Calculated properties

| Formula | Case | Theory | Remark | Result |
|---|---|---|---|---|
| V_O–2H complex near the a-SiO2/a-InGaZnO4 interface in model 2 | 1.7 Å into the amorphous SiO2 from interface 1 | DFT-HSE06 | one site in one model; includes a wider rearrangement of the stack; the passivant doesn't stay bonded at the defect; an unsure charge correction; its depth differs with its charge; not checked against measurements | total binding energy with respect to 2 isolated H atoms (positive = stable), Fermi level at the a-InGaZnO4 valence band edge 11.32 eV; total energy gain from adding 2 free H atoms, with the Fermi level in the middle of the gap of amorphous InGaZnO4 8.69 eV |
| an O vacancy with added 2 H near the interface of amorphous Al2O3 on amorphous InGaZnO4 | 2.4 Å into the amorphous InGaZnO4 from interface 1 | DFT-r2SCAN | one site in one model; a nearby site is lower; a lower state of another sort isn't counted; a lower structure may be missing; the passivant doesn't stay bonded at the defect; includes a wider rearrangement of the stack; not checked against measurements | total binding energy with respect to 2 isolated H atoms (positive = stable), Fermi level at the a-InGaZnO4 valence band edge 8.77 eV; total energy gain from adding 2 free H atoms, with the Fermi level in the middle of the gap of amorphous InGaZnO4 7.25 eV |
| defect complex V_O + 2 H near the heterointerface of an amorphous Al2O3 film on amorphous InGaZn4O7 | 0.4 Å into the amorphous Al2O3 from interface 2 | HISS | one site in one model; not checked against measurements | total energy gain from adding 2 free H atoms, charge state +1 throughout 4.06 eV |